Ti$_{2}$BP in P6$_{3}$/mmc, No. 194 was studied in PBEsol+DMFT, where its maximum long-time d-shell magnetic moment in the paramagnetic phase equals 0.044 μB, its largest unscreened (instantaneous) d-shell local moment equals 1.544 μB and its quasi-particle mass in units of the bare band mass equals 1.089. Within PBEsol+DMFT, GaCoF$_{6}$ in R-3, No. 148 is found to have a maximum long-time d-shell magnetic moment in the paramagnetic phase of 3.819 μB and a largest unscreened (instantaneous) d-shell local moment of 3.840 μB. BaRuAs in P4/nmm, No. 129 (-1% biaxial strain in the (001) plane) was studied in PBEsol+DMFT, where its maximum long-time d-shell magnetic moment in the paramagnetic phase equals 0.084 μB, its largest unscreened (instantaneous) d-shell local moment equals 1.451 μB and its quasi-particle mass in units of the bare band mass equals 1.068. Mo$_{2}$GaC in R3m, No. 160 was studied in PBEsol+DMFT, where its maximum long-time d-shell magnetic moment in the paramagnetic phase equals 0.089 μB, its largest unscreened (instantaneous) d-shell local moment equals 1.749 μB and its quasi-particle mass in units of the bare band mass equals 1.101. Within PBEsol+DMFT, TaNbRuCu in P2/m is found to have a maximum long-time d-shell magnetic moment in the paramagnetic phase of 0.119 μB, a largest unscreened (instantaneous) d-shell local moment of 1.728 μB and a quasi-particle mass in units of the bare band mass of 1.081. Within PBEsol+DMFT, Fe$_{3}$Si (triiron silicide) in I4/mmm, No. 139 is found to have a maximum long-time d-shell magnetic moment in the paramagnetic phase of 2.294 μB and a largest unscreened (instantaneous) d-shell local moment of 2.573 μB. Within PBEsol+DMFT, TaVCo6 in Cmmm is found to have a maximum long-time d-shell magnetic moment in the paramagnetic phase of 0.485 μB, a largest unscreened (instantaneous) d-shell local moment of 1.875 μB and a quasi-particle mass in units of the bare band mass of 1.699. V$_{2}$NiPt$_{2}$Pd in Pmm2, No. 25 was studied in PBEsol+DMFT, where its maximum long-time d-shell magnetic moment in the paramagnetic phase equals 0.410 μB, its largest unscreened (instantaneous) d-shell local moment equals 1.977 μB and its quasi-particle mass in units of the bare band mass equals 1.387. V$_{2}$WB$_{6}$ in R-3m, No. 166 was studied in PBEsol+DMFT, where its maximum long-time d-shell magnetic moment in the paramagnetic phase equals 0.220 μB, its largest unscreened (instantaneous) d-shell local moment equals 1.796 μB and its quasi-particle mass in units of the bare band mass equals 1.207. Within PBEsol+DMFT, Y$_{4}$RuCu$_{3}$ in P4/mmm, No. 123 is found to have a maximum long-time d-shell magnetic moment in the paramagnetic phase of 0.054 μB, a largest unscreened (instantaneous) d-shell local moment of 1.449 μB and a quasi-particle mass in units of the bare band mass of 1.017. Within PBEsol+DMFT, MgNi3S4 in P-43m (on the lattice of MnNi3S4) is found to have a maximum long-time d-shell magnetic moment in the paramagnetic phase of 0.203 μB, a largest unscreened (instantaneous) d-shell local moment of 1.102 μB and a quasi-particle mass in units of the bare band mass of 1.493. NbVN$_{2}$ in Imm2, No. 44 (-1.2% uniaxial strain along [001]) was studied in PBEsol+DMFT, where its maximum long-time d-shell magnetic moment in the paramagnetic phase equals 0.081 μB, its largest unscreened (instantaneous) d-shell local moment equals 1.666 μB and its quasi-particle mass in units of the bare band mass equals 1.192. Within PBEsol+DMFT, Hf$_{2}$Nb$_{7}$ in C2/m, No. 12 is found to have a maximum long-time d-shell magnetic moment in the paramagnetic phase of 0.160 μB, a largest unscreened (instantaneous) d-shell local moment of 1.755 μB and a quasi-particle mass in units of the bare band mass of 1.105. Within PBEsol+DMFT, CsCl-type cobalt monoaluminide (+1% biaxial strain in the (111) plane) is found to have a maximum long-time d-shell magnetic moment in the paramagnetic phase of 0.150 μB, a largest unscreened (instantaneous) d-shell local moment of 1.322 μB and a quasi-particle mass in units of the bare band mass of 1.398. LaAuMn$_{2}$ in R3m, No. 160 was studied in PBEsol+DMFT (remark: not the ground state), where its maximum long-time d-shell magnetic moment in the paramagnetic phase equals 3.780 μB and its largest unscreened (instantaneous) d-shell local moment equals 3.866 μB. BaPdPt$_{2}$O$_{6}$ in Cmmm, No. 65 (on the lattice of SrPdPt2O6) was studied in PBEsol+DMFT, where its maximum long-time d-shell magnetic moment in the paramagnetic phase equals 0.023 μB and its largest unscreened (instantaneous) d-shell local moment equals 0.847 μB. Within PBEsol+DMFT, Pd2AuIn in P4/mmm is found to have a maximum long-time d-shell magnetic moment in the paramagnetic phase of 0.015 μB, a largest unscreened (instantaneous) d-shell local moment of 0.666 μB and a quasi-particle mass in units of the bare band mass of 1.014. HfZrNi$_{4}$B$_{4}$ in Cmmm, No. 65 was studied in PBEsol+DMFT, where its maximum long-time d-shell magnetic moment in the paramagnetic phase equals 0.085 μB, its largest unscreened (instantaneous) d-shell local moment equals 1.075 μB and its quasi-particle mass in units of the bare band mass equals 1.202. TiV2Co6Sn3 in Immm was studied in PBEsol+DMFT, where its maximum long-time d-shell magnetic moment in the paramagnetic phase equals 0.708 μB, its largest unscreened (instantaneous) d-shell local moment equals 1.984 μB and its quasi-particle mass in units of the bare band mass equals 2.118. VW3 in Fm-3m was studied in PBEsol+DMFT, where its maximum long-time d-shell magnetic moment in the paramagnetic phase equals 0.089 μB, its largest unscreened (instantaneous) d-shell local moment equals 1.786 μB and its quasi-particle mass in units of the bare band mass equals 1.064. Within PBEsol+DMFT, Ti$_{3}$FeRh$_{2}$ in P4/mmm, No. 123 is found to have a maximum long-time d-shell magnetic moment in the paramagnetic phase of 0.253 μB, a largest unscreened (instantaneous) d-shell local moment of 1.710 μB and a quasi-particle mass in units of the bare band mass of 1.229. Within PBEsol+DMFT, Ta7Mo in P4/mmm is found to have a maximum long-time d-shell magnetic moment in the paramagnetic phase of 0.065 μB, a largest unscreened (instantaneous) d-shell local moment of 1.737 μB and a quasi-particle mass in units of the bare band mass of 1.011. SrYRu2Ge2 in P4mm (on the lattice of SrCaRu2Ge2) was studied in PBEsol+DMFT, where its maximum long-time d-shell magnetic moment in the paramagnetic phase equals 0.065 μB, its largest unscreened (instantaneous) d-shell local moment equals 1.448 μB and its quasi-particle mass in units of the bare band mass equals 1.060. Within PBEsol+DMFT, infinite-layer CaCuO$_{2}$ is found to have a maximum long-time d-shell magnetic moment in the paramagnetic phase of 0.235 μB, a largest unscreened (instantaneous) d-shell local moment of 0.792 μB and a quasi-particle mass in units of the bare band mass of 2.071.